{"formula": "FrRb3Te2", "sg": "P-4m2", "case": "P atom occupying a Te lattice site, 1 in 8", "xc": "r2SCAN", "remark": "doubtful", "maximum local spin moment [Bohr magnetons]": 0.787}
{"formula": "Au2Cu3InSn6(11-20) surface", "sg": "R-3", "case": "11.2 Å film", "xc": "PET-OMat-S (machine-learned potential)", "surface formation energy [J/m2]": 0.49}
{"formula": "ordered NbWS1.5Se2.5", "sg": "Pm", "xc": "r2SCAN+D3(BJ)", "a [Å]": 5.779, "lattice constant b [Å]": 3.340, "c [Å]": 12.68}
{"formula": "In2Se(0001) surface", "sg": "P-3m1", "case": "11.1 Å film", "xc": "r2SCAN", "surface formation energy [J/m2]": 0.26}